Sb<sub>3</sub>O<sub>4</sub>F [P2/c]
functional: diffusion Monte Carlo on cohesion (with LDA's fixed nodes)
diffusion Monte Carlo cohesive energy: 4.06 eV atom⁻¹